Relaxed structures from a DFT study of Co substituting for Ru at the Σ5 (210)[001] symmetric tilt grain boundary in CsCl-type RuAl

They can include metastable forms and reference structures, such as a clean host or a free molecule. Learned potentials proposed many of the starting structures, and made any amorphous part.

A periodic cell (Al102CoRu101), relaxed in r2SCAN with the first 36 atoms held:
204
Lattice="8.9491 0 0 0 13.3405 0 0 0 23.1187" pbc="T T T"
Al 1.492 8.792 0.239
Al 4.475 8.792 0.239
Al 7.458 8.792 0.239
Ru 0 10.866 0.193
Ru 2.983 10.866 0.193
Ru 5.966 10.866 0.193
Al 1.492 2.019 0.323
Al 4.475 2.019 0.323
Al 7.458 2.019 0.323
Ru 0 4.009 0.529
Ru 2.983 4.009 0.529
Ru 5.966 4.009 0.529
Al 1.492 5.805 1.626
Al 4.475 5.805 1.626
Al 7.458 5.805 1.626
Al 1.492 12.457 1.63
Al 4.475 12.457 1.63
Al 7.458 12.457 1.63
Ru 0 7.885 1.984
Ru 2.983 7.885 1.984
Ru 5.966 7.885 1.984
Al 1.492 3.628 21.249
Al 4.475 3.628 21.249
Al 7.458 3.628 21.249
Ru 0 8.159 21.508
Ru 2.983 8.159 21.508
Ru 5.966 8.159 21.508
Ru 0 1.497 21.608
Ru 2.983 1.497 21.608
Ru 5.966 1.497 21.608
Al 1.492 12.789 22.153
Al 4.475 12.789 22.153
Al 7.458 12.789 22.153
Ru 1.492 6.187 22.344
Ru 4.475 6.187 22.344
Ru 7.458 6.187 22.344
Ru 0 1.168 2.053
Ru 2.983 1.168 2.053
Ru 5.966 1.168 2.054
Al 1.492 3.219 2.716
Al 4.475 3.219 2.716
Al 7.458 3.219 2.716
Al 1.492 9.86 2.74
Al 4.475 9.86 2.741
Al 7.458 9.86 2.74
Ru 0.001 5.167 3.467
Ru 2.983 5.168 3.467
Ru 5.966 5.168 3.467
Ru 0 11.798 3.465
Ru 2.983 11.798 3.465
Ru 5.966 11.797 3.465
Al 1.492 0.493 4.097
Al 4.475 0.493 4.097
Al 7.458 0.493 4.097
Al 1.492 7.203 4.06
Al 4.475 7.203 4.061
Al 7.458 7.203 4.06
Ru 0 2.491 4.71
Ru 2.983 2.491 4.71
Ru 5.966 2.491 4.71
Ru 0.001 9.171 4.728
Ru 2.984 9.171 4.728
Ru 5.966 9.171 4.729
Al 1.492 4.461 5.453
Al 4.475 4.461 5.454
Al 7.457 4.461 5.453
Al 1.492 11.111 5.526
Al 4.475 11.111 5.526
Al 7.458 11.111 5.526
Ru 0 6.507 6.054
Ru 2.983 6.508 6.056
Ru 5.965 6.508 6.056
Ru 0.001 13.134 6.082
Ru 2.983 13.134 6.082
Ru 5.967 13.134 6.082
Al 1.492 1.82 6.704
Al 4.475 1.82 6.704
Al 7.458 1.82 6.704
Al 1.491 8.495 6.71
Al 4.475 8.496 6.712
Al 7.458 8.495 6.71
Ru 0 3.798 7.442
Ru 2.984 3.798 7.443
Ru 5.965 3.798 7.444
Ru 0 10.398 7.559
Ru 2.982 10.4 7.559
Ru 5.967 10.399 7.559
Al 1.493 5.824 7.97
Al 4.475 5.826 7.973
Al 7.457 5.824 7.97
Al 1.49 12.482 8.044
Al 4.475 12.482 8.042
Al 7.459 12.482 8.044
Ru 0 1.168 8.73
Ru 2.984 1.167 8.73
Ru 5.966 1.167 8.73
Ru 0 7.783 8.817
Ru 2.979 7.789 8.819
Ru 5.97 7.789 8.819
Al 1.494 3.084 9.465
Al 4.475 3.085 9.468
Al 7.456 3.084 9.465
Al 1.486 9.711 9.697
Al 4.475 9.713 9.691
Al 7.463 9.711 9.697
Ru 0.001 5.178 9.949
Ru 2.982 5.184 9.954
Ru 5.968 5.184 9.954
Ru 0 11.842 10.06
Ru 2.985 11.841 10.054
Ru 5.965 11.841 10.055
Al 1.492 0.552 10.598
Al 4.475 0.55 10.599
Al 7.458 0.552 10.598
Ru 1.482 7.149 10.806
Ru 7.466 7.149 10.806
Ru 4.474 7.154 10.795
Ru 0 2.473 11.759
Ru 2.982 2.477 11.761
Ru 5.966 2.478 11.762
Al 1.488 4.551 11.804
Al 4.475 4.556 11.806
Al 7.462 4.551 11.803
Al 1.498 11.327 11.892
Al 4.475 11.316 11.891
Al 7.451 11.327 11.892
Ru 2.977 9.325 12.1
Ru 5.971 9.325 12.1
Ru 0 9.35 12.141
Al 1.493 0.876 13.194
Al 4.474 0.879 13.195
Al 7.455 0.876 13.194
Al 1.456 7.55 13.212
Al 4.475 7.538 13.195
Al 7.494 7.55 13.212
Ru 2.976 5.468 13.549
Ru 5.973 5.468 13.548
Ru 0 5.482 13.557
Ru 0 12.166 13.617
Ru 2.985 12.168 13.623
Ru 5.964 12.168 13.623
Al 1.494 3.478 14.295
Al 4.475 3.482 14.294
Al 7.455 3.478 14.295
Al 1.473 10.107 14.283
Al 4.475 10.116 14.279
Al 7.476 10.108 14.283
Ru -0.001 1.541 15.022
Ru 2.983 1.541 15.028
Ru 5.965 1.541 15.028
Co 0 8.167 15.03
Ru 2.958 8.172 15.025
Ru 5.991 8.172 15.025
Al 4.475 6.14 15.619
Al 1.482 6.151 15.62
Al 7.468 6.151 15.619
Al 1.487 12.842 15.66
Al 4.474 12.843 15.664
Al 7.462 12.842 15.66
Ru 0 4.177 16.275
Ru 2.982 4.173 16.28
Ru 5.968 4.173 16.28
Ru 0 10.819 16.258
Ru 2.977 10.842 16.264
Ru 5.972 10.842 16.265
Al 1.481 8.873 16.997
Al 4.475 8.88 17.008
Al 7.469 8.873 16.996
Al 1.489 2.23 17.081
Al 4.475 2.232 17.084
Al 7.46 2.23 17.081
Ru 0 0.201 17.638
Ru 2.982 0.206 17.64
Ru 5.967 0.206 17.64
Ru 2.981 6.836 17.609
Ru 5.969 6.836 17.609
Ru 0 6.851 17.584
Al 1.488 4.848 18.258
Al 4.475 4.847 18.26
Al 7.462 4.848 18.258
Al 1.491 11.518 18.257
Al 4.475 11.519 18.254
Al 7.458 11.518 18.257
Ru 0.001 9.542 18.991
Ru 2.983 9.543 18.996
Ru 5.967 9.543 18.996
Ru 0.001 2.942 19.109
Ru 2.982 2.944 19.111
Ru 5.968 2.944 19.111
Al 1.49 7.519 19.522
Al 4.475 7.518 19.524
Al 7.46 7.519 19.522
Al 1.49 0.859 19.597
Al 4.475 0.86 19.597
Al 7.459 0.859 19.597
Ru 0.001 12.171 20.286
Ru 2.984 12.172 20.284
Ru 5.966 12.172 20.284
Ru 0 5.557 20.358
Ru 2.982 5.553 20.362
Ru 5.968 5.554 20.362
Al 1.491 10.255 21.018
Al 4.475 10.255 21.019
Al 7.459 10.255 21.018

A periodic cell (Al102CoRu101, net moment 0.7 μB), relaxed in r2SCAN with the first 36 atoms held:
204
Lattice="8.9491 0 0 0 13.3405 0 0 0 23.1187" pbc="T T T"
Al 1.492 8.792 0.239
Al 4.475 8.792 0.239
Al 7.458 8.792 0.239
Ru 0 10.866 0.193
Ru 2.983 10.866 0.193
Ru 5.966 10.866 0.193
Al 1.492 2.019 0.323
Al 4.475 2.019 0.323
Al 7.458 2.019 0.323
Ru 0 4.009 0.529
Ru 2.983 4.009 0.529
Ru 5.966 4.009 0.529
Al 1.492 5.805 1.626
Al 4.475 5.805 1.626
Al 7.458 5.805 1.626
Al 1.492 12.457 1.63
Al 4.475 12.457 1.63
Al 7.458 12.457 1.63
Ru 0 7.885 1.984
Ru 2.983 7.885 1.984
Ru 5.966 7.885 1.984
Al 1.492 3.628 21.249
Al 4.475 3.628 21.249
Al 7.458 3.628 21.249
Ru 0 8.159 21.508
Ru 2.983 8.159 21.508
Ru 5.966 8.159 21.508
Ru 0 1.497 21.608
Ru 2.983 1.497 21.608
Ru 5.966 1.497 21.608
Al 1.492 12.789 22.153
Al 4.475 12.789 22.153
Al 7.458 12.789 22.153
Ru 1.492 6.187 22.344
Ru 4.475 6.187 22.344
Ru 7.458 6.187 22.344
Ru 0 1.17 2.055
Ru 2.983 1.169 2.054
Ru 5.966 1.169 2.054
Al 1.491 3.222 2.716
Al 4.475 3.221 2.716
Al 7.459 3.222 2.716
Al 1.493 9.858 2.744
Al 4.475 9.858 2.744
Al 7.457 9.858 2.744
Ru 0 5.17 3.468
Ru 2.983 5.171 3.47
Ru 5.966 5.171 3.47
Ru 0 11.797 3.463
Ru 2.983 11.797 3.464
Ru 5.966 11.797 3.464
Al 1.491 0.495 4.096
Al 4.475 0.495 4.096
Al 7.458 0.495 4.096
Al 1.491 7.202 4.065
Al 4.475 7.203 4.065
Al 7.458 7.202 4.065
Ru 0 2.495 4.71
Ru 2.982 2.494 4.709
Ru 5.968 2.494 4.709
Ru 0 9.169 4.729
Ru 2.986 9.168 4.735
Ru 5.965 9.168 4.735
Al 1.491 4.467 5.456
Al 4.475 4.464 5.455
Al 7.459 4.467 5.456
Al 1.491 11.112 5.522
Al 4.475 11.111 5.524
Al 7.459 11.112 5.521
Ru 0 6.512 6.066
Ru 2.984 6.51 6.065
Ru 5.965 6.51 6.064
Ru 0.001 13.136 6.079
Ru 2.983 13.137 6.077
Ru 5.967 13.137 6.077
Al 1.492 1.822 6.703
Al 4.475 1.822 6.7
Al 7.458 1.821 6.703
Al 1.495 8.497 6.718
Al 4.475 8.492 6.737
Al 7.454 8.497 6.718
Ru 2.982 3.799 7.444
Ru 5.967 3.799 7.444
Ru 0 3.806 7.455
Ru 0 10.403 7.549
Ru 2.982 10.404 7.551
Ru 5.967 10.404 7.551
Al 1.486 5.823 7.979
Al 4.475 5.831 7.979
Al 7.463 5.824 7.979
Al 1.492 12.484 8.037
Al 4.475 12.486 8.037
Al 7.458 12.484 8.037
Ru 0 1.171 8.731
Ru 2.983 1.168 8.724
Ru 5.967 1.168 8.724
Ru 0 7.786 8.82
Ru 2.967 7.779 8.851
Ru 5.981 7.78 8.853
Al 1.476 3.085 9.461
Al 4.475 3.078 9.461
Al 7.473 3.085 9.461
Al 1.486 9.719 9.676
Al 4.474 9.705 9.673
Al 7.465 9.719 9.676
Co 0.001 5.17 9.899
Ru 2.97 5.161 9.949
Ru 5.981 5.162 9.95
Ru 0 11.845 10.05
Ru 2.986 11.841 10.047
Ru 5.964 11.84 10.047
Al 1.5 0.546 10.592
Al 7.45 0.546 10.592
Al 4.475 0.551 10.593
Ru 1.407 7.075 10.799
Ru 4.471 7.108 10.81
Ru 7.543 7.075 10.8
Ru 0 2.454 11.741
Ru 2.974 2.483 11.749
Ru 5.974 2.482 11.749
Al 4.475 4.538 11.793
Al 1.444 4.552 11.77
Al 7.506 4.552 11.77
Al 1.494 11.319 11.879
Al 4.475 11.309 11.878
Al 7.455 11.319 11.879
Ru 2.977 9.309 12.033
Ru 5.973 9.308 12.03
Ru 0.001 9.331 12.068
Al 1.494 0.874 13.189
Al 4.474 0.882 13.184
Al 7.455 0.874 13.189
Al 1.491 7.541 13.181
Al 4.475 7.536 13.184
Al 7.459 7.541 13.181
Ru 0 5.468 13.539
Ru 2.977 5.452 13.52
Ru 5.973 5.452 13.521
Ru 0 12.169 13.605
Ru 2.986 12.162 13.607
Ru 5.963 12.162 13.607
Al 1.494 3.477 14.278
Al 4.475 3.479 14.284
Al 7.456 3.477 14.278
Al 1.49 10.119 14.268
Al 4.475 10.114 14.265
Al 7.459 10.118 14.268
Ru 0 1.542 15.021
Ru 2.983 1.539 15.019
Ru 5.965 1.539 15.019
Ru 0.001 8.175 15.022
Ru 2.983 8.172 15.017
Ru 5.966 8.173 15.017
Al 1.495 6.136 15.61
Al 4.475 6.132 15.602
Al 7.455 6.136 15.61
Al 1.491 12.844 15.652
Al 4.475 12.844 15.653
Al 7.458 12.844 15.652
Ru 0.001 4.167 16.27
Ru 2.983 4.167 16.272
Ru 5.967 4.167 16.272
Ru 0 10.848 16.263
Ru 2.984 10.847 16.261
Ru 5.966 10.847 16.26
Al 1.493 8.879 17.007
Al 4.475 8.879 17.006
Al 7.457 8.879 17.007
Al 1.492 2.228 17.079
Al 4.475 2.228 17.079
Al 7.457 2.228 17.079
Ru 0 0.204 17.637
Ru 2.983 0.204 17.636
Ru 5.966 0.204 17.636
Ru 0.001 6.832 17.605
Ru 2.985 6.832 17.605
Ru 5.965 6.832 17.605
Al 1.492 4.843 18.254
Al 4.475 4.842 18.255
Al 7.459 4.843 18.254
Al 1.492 11.519 18.256
Al 4.475 11.52 18.256
Al 7.457 11.519 18.256
Ru 0.001 9.543 18.996
Ru 2.984 9.542 18.997
Ru 5.966 9.542 18.997
Ru 0.001 2.941 19.109
Ru 2.983 2.941 19.109
Ru 5.967 2.941 19.109
Al 1.492 7.516 19.523
Al 4.475 7.516 19.523
Al 7.458 7.517 19.523
Al 1.492 0.858 19.596
Al 4.475 0.859 19.596
Al 7.458 0.858 19.596
Ru 0.001 12.172 20.284
Ru 2.984 12.172 20.284
Ru 5.966 12.172 20.284
Ru 0 5.552 20.361
Ru 2.983 5.552 20.361
Ru 5.967 5.552 20.361
Al 1.492 10.256 21.02
Al 4.475 10.256 21.021
Al 7.458 10.256 21.02

A periodic cell (Al102CoRu101, net moment 0.2 μB), relaxed in r2SCAN with the first 36 atoms held:
204
Lattice="8.9491 0 0 0 13.3405 0 0 0 23.1187" pbc="T T T"
Al 1.492 8.792 0.239
Al 4.475 8.792 0.239
Al 7.458 8.792 0.239
Ru 0 10.866 0.193
Ru 2.983 10.866 0.193
Ru 5.966 10.866 0.193
Al 1.492 2.019 0.323
Al 4.475 2.019 0.323
Al 7.458 2.019 0.323
Ru 0 4.009 0.529
Ru 2.983 4.009 0.529
Ru 5.966 4.009 0.529
Al 1.492 5.805 1.626
Al 4.475 5.805 1.626
Al 7.458 5.805 1.626
Al 1.492 12.457 1.63
Al 4.475 12.457 1.63
Al 7.458 12.457 1.63
Ru 0 7.885 1.984
Ru 2.983 7.885 1.984
Ru 5.966 7.885 1.984
Al 1.492 3.628 21.249
Al 4.475 3.628 21.249
Al 7.458 3.628 21.249
Ru 0 8.159 21.508
Ru 2.983 8.159 21.508
Ru 5.966 8.159 21.508
Ru 0 1.497 21.608
Ru 2.983 1.497 21.608
Ru 5.966 1.497 21.608
Al 1.492 12.789 22.153
Al 4.475 12.789 22.153
Al 7.458 12.789 22.153
Ru 1.492 6.187 22.344
Ru 4.475 6.187 22.344
Ru 7.458 6.187 22.344
Ru 0 1.167 2.051
Ru 2.983 1.167 2.053
Ru 5.966 1.167 2.053
Al 1.49 3.217 2.717
Al 4.475 3.217 2.715
Al 7.46 3.217 2.717
Al 1.49 9.86 2.741
Al 4.475 9.859 2.74
Al 7.459 9.86 2.741
Ru 0 5.166 3.465
Ru 2.983 5.165 3.467
Ru 5.967 5.165 3.467
Ru 0.001 11.799 3.465
Ru 2.983 11.796 3.462
Ru 5.966 11.796 3.462
Al 1.491 0.491 4.096
Al 4.475 0.491 4.096
Al 7.458 0.491 4.096
Al 1.49 7.2 4.061
Al 4.475 7.2 4.061
Al 7.459 7.2 4.061
Ru 0 2.484 4.713
Ru 2.983 2.488 4.708
Ru 5.967 2.488 4.709
Ru 0 9.167 4.728
Ru 2.983 9.168 4.727
Ru 5.967 9.168 4.727
Al 1.489 4.456 5.453
Al 4.475 4.459 5.454
Al 7.461 4.456 5.453
Al 1.492 11.11 5.521
Al 4.475 11.11 5.522
Al 7.458 11.11 5.521
Ru 0 6.5 6.058
Ru 2.981 6.505 6.055
Ru 5.968 6.505 6.055
Ru 0.001 13.139 6.094
Ru 2.979 13.134 6.079
Ru 5.971 13.134 6.079
Al 1.486 1.809 6.708
Al 4.475 1.815 6.702
Al 7.464 1.809 6.708
Al 1.488 8.493 6.711
Al 4.475 8.493 6.707
Al 7.461 8.493 6.711
Ru 0 3.756 7.449
Ru 2.979 3.789 7.439
Ru 5.97 3.79 7.439
Ru 0 10.407 7.552
Ru 2.982 10.399 7.553
Ru 5.967 10.399 7.553
Al 1.486 5.812 7.968
Al 4.474 5.817 7.964
Al 7.464 5.812 7.968
Al 1.484 12.491 8.036
Al 4.475 12.484 8.033
Al 7.466 12.491 8.036
Co 0 1.155 8.706
Ru 2.957 1.163 8.725
Ru 5.993 1.164 8.725
Ru 0 7.78 8.82
Ru 2.983 7.782 8.812
Ru 5.966 7.782 8.812
Al 1.469 3.063 9.447
Al 7.481 3.063 9.447
Al 4.475 3.07 9.451
Al 1.489 9.712 9.681
Al 4.475 9.713 9.683
Al 7.46 9.712 9.682
Ru 2.984 5.166 9.941
Ru 5.966 5.166 9.941
Ru 0.001 5.163 9.951
Ru 2.977 11.845 10.04
Ru 5.972 11.845 10.04
Ru 0 11.873 10.038
Al 4.475 0.541 10.58
Al 1.455 0.557 10.561
Al 7.495 0.557 10.561
Ru 1.498 7.133 10.792
Ru 4.473 7.132 10.788
Ru 7.45 7.133 10.792
Ru -0.001 2.461 11.715
Ru 2.978 2.454 11.712
Ru 5.97 2.454 11.713
Al 1.498 4.534 11.795
Al 4.475 4.529 11.794
Al 7.452 4.534 11.795
Al 1.492 11.329 11.877
Al 4.475 11.327 11.874
Al 7.457 11.329 11.877
Ru 0 9.339 12.075
Ru 2.982 9.335 12.074
Ru 5.966 9.335 12.074
Al 1.495 0.883 13.174
Al 4.474 0.888 13.178
Al 7.454 0.883 13.174
Al 1.49 7.543 13.183
Al 4.475 7.542 13.182
Al 7.459 7.543 13.183
Ru 0 5.46 13.533
Ru 2.984 5.459 13.535
Ru 5.965 5.459 13.535
Ru 0 12.174 13.606
Ru 2.984 12.175 13.607
Ru 5.965 12.175 13.607
Al 1.49 3.486 14.304
Al 4.475 3.487 14.305
Al 7.459 3.486 14.303
Al 1.492 10.126 14.267
Al 4.475 10.126 14.267
Al 7.457 10.126 14.267
Ru -0.001 1.543 15.011
Ru 2.982 1.545 15.016
Ru 5.966 1.545 15.016
Ru 0 8.179 15.022
Ru 2.983 8.179 15.021
Ru 5.966 8.179 15.021
Al 1.492 6.142 15.612
Al 4.475 6.142 15.613
Al 7.458 6.142 15.612
Al 1.491 12.85 15.649
Al 7.457 12.849 15.65
Al 4.474 12.85 15.65
Ru 0 4.175 16.281
Ru 2.983 4.175 16.283
Ru 5.967 4.175 16.283
Ru 0 10.853 16.261
Ru 2.983 10.852 16.262
Ru 5.966 10.852 16.262
Al 1.492 8.884 17.008
Al 4.475 8.883 17.008
Al 7.458 8.884 17.008
Al 1.491 2.232 17.076
Al 4.475 2.232 17.078
Al 7.459 2.232 17.077
Ru 0 0.208 17.634
Ru 2.983 0.208 17.634
Ru 5.966 0.208 17.634
Ru 0 6.836 17.609
Ru 2.983 6.836 17.609
Ru 5.967 6.836 17.609
Al 1.492 4.847 18.262
Al 4.475 4.847 18.262
Al 7.458 4.847 18.262
Al 1.492 11.524 18.256
Al 4.475 11.524 18.256
Al 7.458 11.524 18.256
Ru 0 9.546 18.997
Ru 2.983 9.546 18.997
Ru 5.966 9.546 18.997
Ru 0.001 2.942 19.11
Ru 2.983 2.942 19.11
Ru 5.967 2.942 19.11
Al 1.492 7.52 19.524
Al 4.475 7.52 19.524
Al 7.458 7.52 19.524
Al 1.492 0.86 19.595
Al 4.475 0.86 19.595
Al 7.458 0.86 19.595
Ru 0 12.174 20.283
Ru 2.983 12.174 20.283
Ru 5.966 12.174 20.283
Ru 0 5.554 20.363
Ru 2.983 5.554 20.363
Ru 5.966 5.554 20.363
Al 1.492 10.257 21.02
Al 4.475 10.257 21.02
Al 7.458 10.257 21.02

A periodic cell (Al102CoRu101, net moment 0.2 μB), relaxed in r2SCAN with the first 36 atoms held:
204
Lattice="8.9491 0 0 0 13.3405 0 0 0 23.1187" pbc="T T T"
Al 1.492 8.792 0.239
Al 4.475 8.792 0.239
Al 7.458 8.792 0.239
Ru 0 10.866 0.193
Ru 2.983 10.866 0.193
Ru 5.966 10.866 0.193
Al 1.492 2.019 0.323
Al 4.475 2.019 0.323
Al 7.458 2.019 0.323
Ru 0 4.009 0.529
Ru 2.983 4.009 0.529
Ru 5.966 4.009 0.529
Al 1.492 5.805 1.626
Al 4.475 5.805 1.626
Al 7.458 5.805 1.626
Al 1.492 12.457 1.63
Al 4.475 12.457 1.63
Al 7.458 12.457 1.63
Ru 0 7.885 1.984
Ru 2.983 7.885 1.984
Ru 5.966 7.885 1.984
Al 1.492 3.628 21.249
Al 4.475 3.628 21.249
Al 7.458 3.628 21.249
Ru 0 8.159 21.508
Ru 2.983 8.159 21.508
Ru 5.966 8.159 21.508
Ru 0 1.497 21.608
Ru 2.983 1.497 21.608
Ru 5.966 1.497 21.608
Al 1.492 12.789 22.153
Al 4.475 12.789 22.153
Al 7.458 12.789 22.153
Ru 1.492 6.187 22.344
Ru 4.475 6.187 22.344
Ru 7.458 6.187 22.344
Ru 0 1.168 2.054
Ru 2.983 1.168 2.054
Ru 5.966 1.168 2.054
Al 1.492 3.219 2.716
Al 4.475 3.219 2.716
Al 7.458 3.219 2.716
Al 1.492 9.861 2.739
Al 4.475 9.862 2.739
Al 7.458 9.861 2.739
Ru 0 5.168 3.467
Ru 2.983 5.168 3.467
Ru 5.966 5.168 3.467
Ru 0 11.799 3.465
Ru 2.983 11.799 3.465
Ru 5.966 11.799 3.465
Al 1.492 0.494 4.098
Al 4.475 0.495 4.098
Al 7.458 0.494 4.098
Al 1.492 7.204 4.059
Al 4.475 7.204 4.059
Al 7.458 7.204 4.059
Ru 0 2.492 4.711
Ru 2.983 2.491 4.711
Ru 5.967 2.491 4.711
Ru 0.001 9.173 4.726
Ru 2.983 9.173 4.726
Ru 5.966 9.173 4.726
Al 1.492 4.462 5.453
Al 4.475 4.462 5.453
Al 7.458 4.462 5.453
Al 1.492 11.114 5.525
Al 4.475 11.114 5.525
Al 7.458 11.114 5.525
Ru 0 6.51 6.054
Ru 2.983 6.51 6.054
Ru 5.966 6.51 6.054
Ru 0.001 13.137 6.084
Ru 2.984 13.137 6.084
Ru 5.966 13.137 6.083
Al 1.491 1.821 6.708
Al 4.475 1.821 6.707
Al 7.459 1.821 6.708
Al 1.492 8.499 6.705
Al 4.474 8.499 6.705
Al 7.457 8.499 6.705
Ru 0 3.799 7.443
Ru 2.983 3.799 7.443
Ru 5.966 3.799 7.443
Ru 0 10.403 7.557
Ru 2.983 10.402 7.557
Ru 5.966 10.403 7.557
Al 1.492 5.826 7.968
Al 4.475 5.827 7.968
Al 7.457 5.826 7.968
Al 1.493 12.486 8.045
Al 4.475 12.486 8.046
Al 7.457 12.486 8.045
Ru 0 1.168 8.739
Ru 2.983 1.171 8.736
Ru 5.966 1.171 8.736
Ru 0 7.792 8.809
Ru 2.983 7.791 8.81
Ru 5.966 7.791 8.809
Al 1.491 3.087 9.465
Al 4.475 3.086 9.468
Al 7.459 3.087 9.465
Al 1.492 9.719 9.69
Al 4.475 9.72 9.692
Al 7.457 9.719 9.69
Ru 0.001 5.186 9.95
Ru 5.966 5.183 9.95
Ru 2.985 5.184 9.95
Ru 0 11.846 10.055
Ru 2.983 11.847 10.058
Ru 5.967 11.847 10.058
Al 1.496 0.555 10.611
Al 4.475 0.556 10.606
Al 7.454 0.555 10.611
Ru 1.489 7.158 10.789
Ru 4.475 7.157 10.79
Ru 7.458 7.158 10.789
Ru 0 2.485 11.757
Ru 2.977 2.477 11.787
Ru 5.971 2.476 11.787
Al 1.496 4.557 11.8
Al 4.475 4.552 11.803
Al 7.453 4.557 11.8
Al 1.488 11.329 11.892
Al 4.475 11.332 11.895
Al 7.462 11.329 11.892
Ru 0 9.337 12.098
Ru 2.983 9.338 12.092
Ru 5.966 9.338 12.093
Al 1.446 0.897 13.218
Al 4.474 0.879 13.202
Al 7.502 0.897 13.218
Al 1.494 7.536 13.19
Al 4.475 7.537 13.191
Al 7.455 7.536 13.19
Ru 0 5.451 13.543
Ru 2.983 5.456 13.551
Ru 5.966 5.456 13.551
Ru 0 12.196 13.631
Ru 2.974 12.185 13.619
Ru 5.975 12.185 13.619
Al 1.476 3.462 14.286
Al 4.475 3.471 14.29
Al 7.473 3.462 14.286
Al 1.494 10.122 14.28
Al 4.475 10.128 14.278
Al 7.455 10.122 14.28
Ru 2.953 1.544 15.017
Ru 5.995 1.544 15.017
Ru 0 8.172 15.026
Ru 2.984 8.173 15.03
Ru 5.966 8.173 15.03
Co -0.001 1.532 15.05
Al 1.487 6.129 15.62
Al 4.475 6.134 15.621
Al 7.463 6.129 15.619
Al 1.484 12.859 15.663
Al 4.474 12.852 15.659
Al 7.465 12.859 15.663
Ru 0.001 4.123 16.26
Ru 2.98 4.163 16.275
Ru 5.971 4.163 16.276
Ru 0 10.859 16.266
Ru 2.983 10.853 16.268
Ru 5.966 10.853 16.268
Al 1.49 8.881 17.01
Al 4.475 8.881 17.011
Al 7.46 8.881 17.01
Al 1.491 2.22 17.078
Al 4.475 2.227 17.079
Al 7.458 2.22 17.077
Ru 0 0.214 17.625
Ru 2.981 0.207 17.637
Ru 5.968 0.207 17.637
Ru 0.001 6.824 17.608
Ru 2.982 6.832 17.611
Ru 5.968 6.832 17.611
Al 1.49 4.838 18.253
Al 4.475 4.842 18.253
Al 7.46 4.838 18.253
Al 1.492 11.522 18.261
Al 4.475 11.522 18.261
Al 7.458 11.521 18.261
Ru 0.001 9.542 18.997
Ru 2.983 9.542 18.999
Ru 5.966 9.542 18.999
Ru 0.001 2.937 19.104
Ru 2.984 2.941 19.112
Ru 5.966 2.941 19.112
Al 1.49 7.516 19.525
Al 4.475 7.516 19.525
Al 7.46 7.515 19.525
Al 1.492 0.858 19.597
Al 4.475 0.857 19.597
Al 7.458 0.858 19.597
Ru 0.001 12.173 20.284
Ru 2.983 12.172 20.286
Ru 5.967 12.172 20.286
Ru 0 5.551 20.363
Ru 2.983 5.551 20.362
Ru 5.967 5.551 20.362
Al 1.491 10.256 21.02
Al 4.475 10.256 21.021
Al 7.459 10.256 21.02
